Computed values

* tetragonal Mn₄Al₁₃Si₄ (I-4m2, no. 119), iron substitutional on manganese, 1 in 8: r²SCAN (remark: doubtful) mean distance from the doped site to its 6 nearest neighbours 2.360 Å
* Hf2VC3 (P-3m1), Ge substituting for C (next to 3 Hf and 3 V), 1 in 12: r²SCAN (remark: doubtful: a label or description may not fit the structure that was computed) mean distance from the doped site to its 6 nearest neighbours 2.506 Å
* rhombohedral Ta₇NbC₈ (R-3m, no. 166), chlorine substitutional on carbon (site 1 of 4), 12.5% Cl: r²SCAN mean distance from the doped site to its 6 nearest neighbours 2.795 Å, change in volume per atom 8.176 %
* KBe2BO3F2 (R32), Ba substituting for K, 1 in 4: r²SCAN (remark: doubtful: two programs disagree under PBEsol) mean distance from the doped site to its 6 nearest neighbours 2.706 Å
* rhombohedral Na₂LaO₆I (R-3, no. 148), barium substitutional on lanthanum, 1 in 7: GGA-PBEsol mean distance from the doped site to its 6 nearest neighbours 2.663 Å, change in volume per atom -2.561 %
* CaSnF6 (Fm-3m), Si substituting for Sn, 1 in 4: r²SCAN mean distance from the doped site to its 6 nearest neighbours 1.706 Å, change in volume per atom -19.41 %
* Ti₄AlN₃ MAX phase, nickel substitutional on titanium (6-fold site), 12.5% Ni: r²SCAN (remark: doubtful: the result may have an error that comes from the set-up or the analysis) mean distance from the doped site to its 6 nearest neighbours 2.196 Å
* tetragonal aluminum niobate (I4₁md, no. 109), mercury substitutional on aluminum, 1 in 6: r²SCAN (remark: doubtful: a missing or small moment may come from starting with too little spin, or none) mean distance from the doped site to its 6 nearest neighbours 2.208 Å
* cubic BaFeO₃, nickel substitutional on iron, 1 in 7: r²SCAN mean distance from the doped site to its 6 nearest neighbours 2.098 Å
* monoclinic Pb₄Sn₃Se₇ (C2/m, no. 12), indium substitutional on lead (site 2 of 2), 1 in 12: r²SCAN (remark: doubtful: the k-mesh, or the interpolation on it, may be too coarse) mean distance from the doped site to its 6 nearest neighbours 2.956 Å
* ordered ReO3-type FeZrF₆, bismuth substitutional on zirconium, 1 in 4: r²SCAN mean distance from the doped site to its 6 nearest neighbours 2.258 Å
* monoclinic Ba₃MoO₆ (P2₁/c, no. 14), strontium substitutional on barium (6-fold site), 1 in 12: HSE mean distance from the doped site to its 6 nearest neighbours 2.436 Å, change in volume per atom -3.051 %
* trigonal La₃Pt₉AlB₂ (P-3m1, no. 164), strontium substitutional on lanthanum (6-fold site), 1 in 6: r²SCAN (remark: doubtful: the cell, or its vacuum, may be too small for this result) mean distance from the doped site to its 6 nearest neighbours 3.050 Å
* orthorhombic TiVO₄ (Pca2₁, no. 29), antimony substitutional on vanadium, 1 in 8: HSE mean distance from the doped site to its 6 nearest neighbours 1.969 Å
* ZnO2 (Pa-3), Nb substituting for Zn, 1 in 8: r²SCAN mean distance from the doped site to its 6 nearest neighbours 2.043 Å, change in volume per atom 3.648 %
* Ba5V5O14 (P-3m1), Br substituting for V (site 1 of 3), 1 in 5: r²SCAN mean distance from the doped site to its 6 nearest neighbours 3.568 Å, change in volume per atom 23.84 %
* Hf3Zr3CN3 (P1), Ta substituting for Zr (next to 2 C and 4 N), 1 in 9: r²SCAN mean distance from the doped site to its 6 nearest neighbours 2.292 Å, change in volume per atom -1.153 %
* MgPb2SnS4 (P-1), Zn substituting for Mg, 1 in 4: r²SCAN (remark: doubtful: the result may have an error that comes from the set-up or the analysis) mean distance from the doped site to its 6 nearest neighbours 2.785 Å
* monoclinic HfGaF₅ (C2/c, no. 15), niobium substitutional on hafnium, 1 in 4: GGA-PBEsol mean distance from the doped site to its 6 nearest neighbours 1.992 Å, change in volume per atom -1.326 %
* bixbyite indium oxide (Ia-3, no. 206), tungsten substitutional on indium (site 1 of 2), 1 in 16: r²SCAN (remark: doubtful: the k-mesh, or the interpolation on it, may be too coarse) mean distance from the doped site to its 6 nearest neighbours 2.050 Å
* rhombohedral HfV₂MoO₆ (R3, no. 146), titanium substitutional on vanadium (site 1 of 2), 1 in 8: r²SCAN (remark: doubtful: the cells may be in different spin or electronic states, so their differences needn't come from the stated change) mean distance from the doped site to its 6 nearest neighbours 2.018 Å
* hexagonal MoReSn₂S₈ (P-6m2, no. 187), bismuth substitutional on molybdenum, 1 in 4: r2SCAN+D3(BJ) mean distance from the doped site to its 6 nearest neighbours 2.676 Å, change in volume per atom 2.305 %
* NiAs-type titanium monosulfide, fluorine substitutional on sulfur, 1 in 18: r²SCAN (remark: doubtful: the result may have an error that comes from the set-up or the analysis) mean distance from the doped site to its 6 nearest neighbours 2.620 Å
* monoclinic InSbF₆ (C2/m, no. 12), lead substitutional on indium, 1 in 4: r²SCAN mean distance from the doped site to its 6 nearest neighbours 2.397 Å